Computed values

When Al-site C next to Al-site Y in corundum (alumina) (charge +2, spin 1/2, about C1 symmetry, nucleus: Al with 6 O at 1.82 to 2.00 Å, 1.82 Å from the atom with the most spin) is calculated with PBEsol on HSE06 geometries, the ²⁷Al nuclear quadrupole coupling constant (NQCC) is -5.02 MHz and the atomic spin population (Voronoi partitioning) is -0.002 electrons.
When Al-site Si next to Al-site Ti in wurtzite aluminum nitride (charge 0, spin 1, about C1 symmetry, nucleus: Al with 4 N at 1.84 to 1.90 Å, 3.16 Å from the atom with the most spin) is calculated with HSE06, the ²⁷Al nuclear quadrupole coupling constant (NQCC) is -3.64 MHz, the η is 0.59, the atomic spin population (Voronoi partitioning) is 0.008 electrons, the s-orbital spin population in the atom's PAW sphere is 0.002 electrons, the p-orbital spin population in the atom's PAW sphere is 0.003 electrons and the atomic d spin population ρ_d (PAW sphere) is 0.001 electrons.
We ran HSE06 on Al on Si's site next to N on O's site in Si2N2O (Cmc21) (charge 0, spin 1, about C1 symmetry, nucleus: Al with 4 N at 1.78 to 1.88 Å, part of the defect, 1.88 Å from the atom with the most spin) and found that its ²⁷Al nuclear quadrupole coupling constant (NQCC) is 11.6 MHz, its η is 0.40, its atomic spin population (Voronoi partitioning) is -0.005 electrons, its s-orbital spin population in the atom's PAW sphere is -0.005 electrons, its p-orbital spin population in the atom's PAW sphere is -0.010 electrons and its atomic d spin population ρ_d (PAW sphere) is 0.003 electrons.
We ran PBEsol on HSE06 geometries on Zr-site Al next to the F interstitial in monoclinic zirconia (P21/c) (charge -1, spin 1/2, about C1 symmetry, nucleus: Al with 5 O at 1.83 to 2.14 Å, part of the defect, 3.62 Å from the atom with the most spin) (remark: this charge is never the stable one) and found that its ²⁷Al nuclear quadrupole coupling constant (NQCC) is 6.68 MHz and its atomic spin population (Voronoi partitioning) is 0.000 electrons.